DFT results

Crystal & System & Method & Remark & Thermochemical threshold at 0 K [eV] \\
\hline
gas-phase dissociative electron attachment e⁻ + GaMe2(O2CH) → GaMe2 + O2CH⁻ & - & r2SCAN-D4//ωB97X-D3(BJ) & not checked against measurements & 1.57 \\
the gas-phase ion-pair formation e⁻ + ZrMeCl → ZrMe⁺ + Cl⁻ + e⁻ & - & r2SCAN-D4//ωB97X-D3(BJ) & not checked against measurements; a ground state's spin is unsure & 7.90 \\
the gas-phase ion-pair formation e⁻ + CHF2I → CHF2⁺ + I⁻ + e⁻ & - & CCSD(T)//ωB97X-D3(BJ) & not checked against measurements & 7.93 \\
the gas-phase dissociative ionization e⁻ + GaMe2(iBu) → GaMe(iBu) + CH3⁺ + 2 e⁻ & - & r2SCAN-D4//ωB97X-D3(BJ) & not checked against measurements & 13.12 \\
the gas-phase dissociative electron attachment e⁻ + GeHMeCl2 → GeMeCl2⁻ + H & - & CCSD(T)//ωB97X-D3(BJ) & not checked against measurements & 0.58 \\
gas-phase ion-pair formation e⁻ + AlF3(thf) → AlF2(thf)⁺ + F⁻ + e⁻ & thf: tetrahydrofuran & B2GP-PLYP-D3(BJ)//ωB97X-D3(BJ) & not checked against measurements & 9.47 \\
the gas-phase dissociative ionization e⁻ + IrCl(PF3) → Ir(PF3) + Cl⁺ + 2 e⁻ & - & B2GP-PLYP-D3(BJ)//ωB97X-D3(BJ) & not checked against measurements & 16.10 \\
dissociative ionization of gaseous TeOF₂ into TeOF + F⁺ + 2 e⁻ by electron impact & - & B2GP-PLYP-D3(BJ)//ωB97X-D3(BJ) & not checked against measurements & 21.44 \\
the gas-phase dissociative electron attachment e⁻ + TiEtCl3 → TiEtCl2 + Cl⁻ & - & r2SCAN-D4//ωB97X-D3(BJ) & not checked against measurements & 0.90 \\
Fe⁺ + O₂CH + 2e⁻ product channel in the electron ionization of gas-phase Fe(O₂CH) & - & CCSD(T)//ωB97X-D3(BJ) & not checked against measurements; a ground state's spin is unsure & 11.81 \\
gas-phase dissociative ionization e⁻ + SiMeF2 → SiMeF⁺ + F + 2 e⁻ & - & B2GP-PLYP-D3(BJ)//ωB97X-D3(BJ) & not checked against measurements & 13.91 \\
EI fragmentation Rh(CO)(NO) + e⁻ → [NO]⁺ + Rh(CO) + 2e⁻ (gas phase) & - & r2SCAN-D4//ωB97X-D3(BJ) & not checked against measurements & 12.49 \\
gas-phase dissociative electron attachment e⁻ + Hhfac → CF3C(O)CHC(CF2)OH + F⁻ & parent molecule: hexafluoroacetylacetone (enol) & PBE0-D3(BJ)//ωB97X-D3(BJ) & not checked against measurements & 1.37 \\
dissociative ionization of gaseous GeH₂(GeH₃) into GeH(GeH₃) + H⁺ + 2 e⁻ by electron impact & - & ωB97M-V//ωB97X-D3(BJ) & not checked against measurements & 15.88 \\
gas-phase dissociative ionization e⁻ + WOF4(OMe2) → WOF3(OMe2) + F⁺ + 2 e⁻ & - & B2GP-PLYP-D3(BJ)//ωB97X-D3(BJ) & not checked against measurements & 22.56 \\
gas-phase dissociative electron attachment e⁻ + Co(EtCp)H → Co(EtCp)⁻ + H & - & r2SCAN-D4//ωB97X-D3(BJ) & not checked against measurements & 2.07 \\
gas-phase dissociative ionization e⁻ + CuMe2 → CuMe⁺ + CH3 + 2 e⁻ & - & r2SCAN-D4//ωB97X-D3(BJ) & not checked against measurements; the double hybrid and the other functionals disagree & 10.04 \\
the gas-phase dissociative ionization e⁻ + N2O → NO⁺ + N + 2 e⁻ & parent molecule: nitrous oxide & B2GP-PLYP-D3(BJ)//ωB97X-D3(BJ) & this method's mean absolute error is over its lab check's limit & 14.28 \\
electron-impact ion-pair formation from gas-phase MoO₂F₂ giving MoOF₂⁺ and O⁻ & - & ωB97M-V//ωB97X-D3(BJ) & not checked against measurements; unsure, as CCSD(T) disagrees & 14.21 \\
gas-phase ion-pair formation e⁻ + Al(NEt2) → Al⁻ + NEt2⁺ (rearranged) + e⁻ & - & CCSD(T)//ωB97X-D3(BJ) & not checked against measurements & 8.42 \\
gas-phase dissociative ionization e⁻ + BH3(thf) → BH2(thf)⁺ + H + 2 e⁻ & thf: tetrahydrofuran & PBE0-D3(BJ)//ωB97X-D3(BJ) & not checked against measurements & 8.91 \\
gas-phase dissociative electron attachment e⁻ + GeCl2(OtBu) → GeCl(OtBu) + Cl⁻ & - & B2GP-PLYP-D3(BJ)//ωB97X-D3(BJ) & not checked against measurements & -1.65 \\
gas-phase dissociative electron attachment e⁻ + Si(OH)(OEt)3 → Si(OH)(OEt)2 + OEt⁻ & - & r2SCAN-D4//ωB97X-D3(BJ) & not checked against measurements & 3.45 \\
dissociative ionization of gaseous OsO₂F into OsOF + O⁺ + 2 e⁻ by electron impact & - & B2GP-PLYP-D3(BJ)//ωB97X-D3(BJ) & not checked against measurements & 19.92 \\
gas-phase negative ion production via e⁻ + CF₃CH=CF₂ → CF₂CHCF₂ + F⁻ & parent molecule: 1,1,3,3,3-pentafluoropropene & CCSD(T)//ωB97X-D3(BJ) & not checked against measurements & 1.76 \\
the gas-phase dissociative electron attachment e⁻ + Se(NEtMe)(OH) → Se(OH)⁻ + NEtMe & - & B2GP-PLYP-D3(BJ)//ωB97X-D3(BJ) & not checked against measurements & 0.53 \\
gas-phase dissociative ionization e⁻ + BCl2(OtBu) → BCl2 + OtBu⁺ (rearranged) + 2 e⁻ & - & ωB97M-V//ωB97X-D3(BJ) & not checked against measurements & 11.72 \\
the gas-phase ion-pair formation e⁻ + SiH3(NCO) → SiH3⁺ + NCO⁻ + e⁻ & - & CCSD(T)//ωB97X-D3(BJ) & not checked against measurements & 9.47 \\
dissociative ionization of gaseous ZnClBr into ZnBr + Cl⁺ + 2 e⁻ by electron impact & - & r2SCAN-D4//ωB97X-D3(BJ) & not checked against measurements & 17.36 \\
gas-phase dissociative electron attachment e⁻ + BCl2(NEt2) → BCl(NEt2) + Cl⁻ & - & B2GP-PLYP-D3(BJ)//ωB97X-D3(BJ) & not checked against measurements & 1.60 \\
gas-phase dissociative ionization e⁻ + GeMe2(OMe)2 → GeMe(OMe)2 + CH3⁺ + 2 e⁻ & - & r2SCAN-D4//ωB97X-D3(BJ) & not checked against measurements & 13.29 \\
gas-phase dissociative electron attachment e⁻ + Hf(MeCp)(NMe2) → Hf(NMe2) + MeCp⁻ & - & ωB97M-V//ωB97X-D3(BJ) & not checked against measurements; a ground state's spin is unsure; spin-contaminated & 2.53 \\